DFT results

Task: estimate the transition-state theory on rev-vdW-DF2//r²SCAN+rVV10 result for the reaction [C4H9S]* + RuCpEt(CO)2 → [C4H9S]Ru(C5H5)Et(CO)* + CO (RuCpEt(CO)2 = dicarbonyl(cyclopentadienyl)(ethyl)ruthenium) at a full inhibitor layer of butanethiol (bound by BuSH → C4H9S* + ½ H2; 5.6 per nm²) on clean TiN (100) facet (10 Pa gas pressure, 1.78 nm² cell) (remark: not checked against measurements; from a constrained structure, not a true saddle; its electronic state is in doubt; the final products' energy is unknown; the reference layer relaxed to a lower form; with estimated vibrations).
Answer: log10 of the net rate per site in s⁻¹, ignoring competing reactions (150 °C) -65.4, log10 of the net rate per site in s⁻¹, ignoring competing reactions (250 °C) -53.3 and log10 of the net rate per site in s⁻¹, ignoring competing reactions (350 °C) -45.1

Q: What does HSE06-D3(BJ)//r²SCAN+rVV10 give for MoCl5 adsorbed on aminated m-HfO₂(001) (3.8 μ-NH₂ and 3.8 μ-OH per nm²) (1.06 nm² periodic slab model) (remark: not checked against measurements; the adsorbed molecule has a nearly broken bond; the slab has a lower form)?
A: The molecular adsorption energy (negative if bound) is -2.19 eV.

Q: What does r²SCAN+rVV10 give for the reaction O-H* + RuCpEt(CO)2 → O-Ru(C5H5)(CO)2* + C2H6 (RuCpEt(CO)2 = dicarbonyl(cyclopentadienyl)(ethyl)ruthenium) at a full inhibitor layer of acetic acid (bound by AcOH + OH* → C2H3O2* + H2O; 3.4 per nm²) on amorphous SiO₂ with 4.1 OH/nm² (1.45 nm² periodic slab model) (remark: not checked against measurements; a higher saddle may lie on the way; a spectator ligand has slipped on or left its metal; an unconfirmed saddle; one patch of a glass that a learned potential made; the slab has a lower form)?
A: The transition-state energy (relative to the separated reactants) is 2.54 eV, the activation barrier (from the adsorbed state) is 3.28 eV and the shift of the transition-state energy by the inhibitor (inhibited less uninhibited surface, each at its best site) is 2.43 eV.

Task: estimate the transition-state theory on optB88-vdW//r²SCAN+rVV10 result for MoF6 adsorbed on a full inhibitor layer of (dimethylamino)trimethylsilane (bound by SiMe3(NMe2) → SiC5H14N* + ½ H2; 2.0 per nm²), less one molecule per cell, on pristine W(110) (10 Pa gas pressure, 1.48 nm² cell) (remark: not checked against measurements; with estimated vibrations).
Answer: log10 of the equilibrium fractional coverage by the intact molecule, ignoring reactions (400 °C) 0.0